DFT results

Calculations on MoNi intermetallic [P4/nmm, no. 129] with EAM (force field) (remark: doubtful: it relaxed to a cell whose proportions differ from the given one's by over 8%) yield an atomic volume of 13.8 Å³ per atom.
With DFT (r2SCAN), we obtain for In5P3SO2 [Pmm2, no. 25] an atomic volume of 24.6 Å³ per atom.
Calculations on rubidium indium selenide (RbInSe) [P21/m, no. 11] with DFT (r2SCAN) yield an atomic volume of 33.9 Å³ per atom.
With DFT (r2SCAN), we obtain for sodium lithium oxide (NaLi7O4) [Imm2, no. 44] an atomic volume of 10.1 Å³ per atom.
Calculations on magnesium cadmium aluminum oxide (MgCdAl4O8) [F-43m, no. 216] with mBEEF yield an atomic volume of 10.0 Å³ per atom.
Calculations on sodium thallium tantalum selenide (Na2TlTaSe4) [I-42m, no. 121] with MACE-MPA-0 (machine-learned potential) yield an atomic volume of 28.9 Å³ per atom.
Calculations on BaMgAsF [P4/nmm, no. 129] with DFT (r2SCAN) yield an atomic volume of 23.2 Å³ per atom.
Calculations on indium gallium telluride (InGaTe2) [I4/mcm, no. 140] (-1.5% uniaxial strain along [100]) with Hartree-Fock+SOC yield an atomic volume of 38.2 Å³ per atom.
Calculations on BaSr2Zn intermetallic [I4/mmm, no. 139] with PET-MAD-S 1.6 (machine-learned potential) yield an atomic volume of 43.8 Å³ per atom.
With SG4, we obtain for SnGeO4 [I-4m2, no. 119] (-1.6% biaxial strain in the (001) plane) an atomic volume of 12.0 Å³ per atom.
Calculations on RbCsPdC2 [P3m1] with DFT (r2SCAN) yield an atomic volume of 28.2 Å³ per atom.
Calculations on alpha-platinic oxide [P-3m1, no. 164] with r2SCAN+rVV10 yield an atomic volume of 11.3 Å³ per atom.